DFT results

Formula & Symmetry & Theory & Lowest zone-center optical phonon frequency (negative if imaginary) [1/cm] \\
\hline
trigonal GeMg$_{2}$Se$_{3}$ & P$\bar{3}$m1 & DFT-PBE & 51.70 \\
CuPt-type InGaP$_{2}$ & - & DFT-PBEsol & 62.13 \\
monoclinic Sb$_{3}$Ga$_{3}$P$_{2}$As$_{4}$ & Cm & PET-OMat-S (machine-learned potential) & 44.88 \\
cubic SrFeZrTiO$_{6}$ & F$\bar{4}$3m & PET-OMat-S (machine-learned potential) & -255.8 \\